With DFT-r2SCAN, we obtain for an O atom (bonded to 1 In, 2 Ga and 1 Zn; 2.71 Å from the defect) at an O vacancy holding one H (charge +1; as H on metal; the missing O was bonded to 2 In, 1 Ga and 1 Zn; nearest metals In at 2.0 Å, Zn at 2.2 Å, In at 2.8 Å, Ga at 3.3 Å and Ga at 3.5 Å) in InGaZnO4 (amorphous, quench rate = 270 K/ps) (remark: such values missed their lab check; a learned potential made the glass; includes a lasting rearrangement of the glass) a ¹⁷O C_Q of 1.36 MHz and an electric field gradient asymmetry parameter of 0.05.